With BLYP, we obtain for PdAu5 [Cmmm] a calculated band gap of 0.00 eV.
Calculations on HfZr2SiO8 [I-42m] (at 10 gigapascals) with HSE06 yield a calculated band gap of 5.85 eV.
With r²SCAN, we obtain for Hf2CS [R3m] a calculated band gap of 0.00 eV.
Calculations on CsInBr2 [R-3m] with LAK yield a calculated band gap of 2.97 eV.
With r²SCAN, we obtain for Ca3AlGa2Si2TaO14 [C2] a calculated band gap of 4.92 eV.
With HISS, we obtain for Zr2Cu2GaAl [P-6m2] a calculated band gap of 0.00 eV.
With LDA (VWN), we obtain for HfZrN2O [I4mm] a calculated band gap of 1.61 eV.
With r2SCAN+SOC, we obtain for LiZrSe2 [P-3m1] (+1.5% [0001] uniaxial strain, lateral dimensions fixed) a calculated band gap of 0.00 eV.
With HSE06, we obtain for Cd2ZnSeTe2 [Imm2] a calculated band gap of 1.47 eV.
With MS-B86bl, we obtain for CsLi2Au3Br6 [C2/m] a calculated band gap of 2.78 eV.
With HSE06, we obtain for Mg2Zn2STe2Se [Pm] (at the lattice parameters of Cd2Zn2STe2Se) a calculated band gap of 1.75 eV.
Calculations on In4PAs2Sb [P-4m2] with WC yield a calculated band gap of 0.00 eV.
With r²SCAN, we obtain for Hf3ZrGe4Sb4 [I4mm] a calculated band gap of 0.00 eV.
With HSE06, we obtain for Ba2SrCaS4 [P2/m] (+1.5% uniaxial strain along [100]) a calculated band gap of 3.11 eV.
With v2-sregTM, we obtain for WMo2Ta [P4/mmm] a calculated band gap of 0.00 eV.
With PBEsol, we obtain for La6Al2O [Fm-3m] (+1.5% strain applied along the [110] axis) a calculated band gap of 0.00 eV.